{"formula": "RbUSbO6", "sg": "P41", "case": "temperature: 300", "xc": "Boltzmann equation in r2SCAN", "mean phonon thermal conductivity at room temperature calculated with the r2SCAN functional [W/m·K]": 0.97, "lowest principal lattice thermal conductivity at room temperature from the phonon Boltzmann equation with r2SCAN force constants [W/m·K]": 0.89, "κ_L anisotropy (max/min) at room temperature from the r²SCAN phonon BTE": 1.27, "mean fractional phonon linewidth ⟨Γ/ω⟩ at room temperature from r²SCAN [%]": 4.7, "wave-like tunneling fraction of the lattice thermal conductivity at room temperature from the Boltzmann transport equation with r2SCAN [%]": 52.00}